Simulation summary

## monoclinic SmNbO$_4$ (C2/c)
r2SCAN results
incompressibility: 140 GPa

## tetragonal Mg$_2$SnGeN$_4$ (I-42m)
AFQMC on the volume (with the RPA's size correction) results
B$_{AFQMC}$: 151.6 GPa
equilibrium volume V$_0$ from auxiliary-field QMC: 12.73 Å^3/atom
relative AFQMC correction to the equilibrium volume: 0.2 %

## orthorhombic HgZn$_2$Te$_2$S (Cmc2$_1$)
r2SCAN+rVV10 results
calculated energy band gap: 1.1 eV

## tetragonal CdZnTe$_2$ (P-4m2)
r2SCAN+rVV10 results
G: 18.1 GPa
Young's modulus (Y): 48 GPa